At the GGA-PBEsol level, a molybdenum substitutional on tantalum in WC-type TaC (1/18 substitution) shows a density of states within about 0.4 eV of the Fermi level of 0.695 states/eV per atom.

According to GGA-PBE, a lithium substitutional on nickel (next to 4 Co, 4 Fe and 4 Ni) in Fe2Co3Ni3 in P-4m2 (x_Li = 16.7%) has a density of states within about 0.4 eV of the Fermi level of 0.820 states/eV per atom, a spin polarisation near the Fermi level of -50.74 %, a net spin moment of the cell of 23.13 μB and a largest spin moment on one atom of 2.767 μB.

At the r²SCAN level, L12 PtNi3 in Pm-3m shows a density of states within about 0.4 eV of the Fermi level of 1.132 states/eV per atom, a spin polarisation near the Fermi level of -73.02 % and a largest spin moment on one atom of 0.905 μB.

According to r²SCAN, MoB2 in P63/mmc (remark: doubtful) has a density of states within about 0.4 eV of the Fermi level of 0.277 states/eV per atom.

According to GGA-PBE, a neutral missing carbon atom (next to 1 Si) in GeSi2C2Sn in P3m1 (24-atom simulation cell) has a density of states within about 0.4 eV of the Fermi level of 0.247 states/eV per atom.

At the GGA-PBE level, HfTaMoSi6 in P2 shows a density of states within about 0.4 eV of the Fermi level of 0.273 states/eV per atom.

At the GGA-PBEsol level, a neutral tungsten-on-molybdenum antisite defect (site 1 of 2) in TaWMo2N4 in P2/m (32-atom simulation cell) shows a density of states within about 0.4 eV of the Fermi level of 0.419 states/eV per atom.

According to GGA-PBE, a silver substitutional on palladium in FePd in R-3m (x_Ag = 25%) has a density of states within about 0.4 eV of the Fermi level of 0.927 states/eV per atom, a spin polarisation near the Fermi level of -68.26 %, a net spin moment of the cell of 12.3 μB and a largest spin moment on one atom of 2.937 μB.